When randomly placed Mg atoms on Rh sites in cubic rhodium in Fm-3m, cubic (c = 5.8/100 per lattice site) is calculated with DFT (PBEsol), the shortest Mg–Mg distance is 2.76 Å, the minimum Mg–Rh nearest-neighbor distance is 2.63 Å and the shortest Rh–Rh distance is 2.61 Å.